{"formula": "clean monoclinic HfO2(001) surface", "case": "surface Hf atom (bonded to 5 O, and to Cl of the adsorbate; 0.6 Å below the adsorbate-free surface's top heavy atom) beside intact adsorbed ZrCl4, 0.95 nm⁻² coverage", "xc": "r²SCAN ΔSCF on r²SCAN+rVV10 geometries", "remark": "its lab check passed, but had no case like this; the surface is metastable, as it has a lower form; partly dissociated, with a bond stretched by over 18%; a bond of the surface opens; less sure for a transition metal in a compound", "binding energy offset of the hafnium 4f7/2 photoemission peak from the substrate's own peak [eV]": 0.22, "Hf 4f7/2 XPS shift due to initial-state effects, measured from the substrate's own peak [eV]": 0.12, "ΔBE_final(Hf 4f7/2) vs. substrate peak [eV]": 0.10}